With HISS, we obtain for a Ga dangling bond (backed by three N) with added NH2 near the interface of Al2O3 on Al0.25Ga0.75N(0001) (Ga-face Al0.25Ga0.75N(0001)/Al2O3, interface no. 1, 0.8 Å on the Al0.25Ga0.75N side) (remark: one site in one model; a metastable level in HSE06; a lower structure may be missing; the passivant also bonds to other atoms; its depth differs with its charge; the same calculation in HSE06 missed its lab check) a transition level above valence band of Al0.25Ga0.75N (+2/+1) of 1.11 eV and a transition level above valence band of Al0.25Ga0.75N (+1/0) of 1.07 eV.